crystal, space group, theory, result
La4BiNSe2, Cmcm, r²SCAN+rVV10, volume-specific absorption cross-section σ_abs/V of a small sphere in H₂O (400–700 nm) 12 μm²/μm³; volume-specific absorption cross-section σ_abs/V of a small sphere in H₂O (700–1350 nm) 11 μm²/μm³
K6TlBr8, P-31m, r²SCAN+rVV10, average volume per atom 35 Å3/atom
Ba2NiAuAs2, P-6m2, r²SCAN+rVV10, "Ba 5p orbital occupancy per atom 6.0; barium 5p band centre (filled states only, Fermi level at zero) -13.33 eV; Ni 3d orbital occupancy per atom 9.0; nickel 3d band centre (filled states only, Fermi level at zero) -0.99 eV; Au 5d orbital occupancy per atom 9.7; gold 5d band centre (filled states only, Fermi level at zero) -4.86 eV"
Rb2MnSe2S, P-1, r²SCAN+rVV10, magnitude of e²qQ/h at the S site 8.79 MHz; maximum sulfur nuclear quadrupole resonance (NQR) frequency 4.50 MHz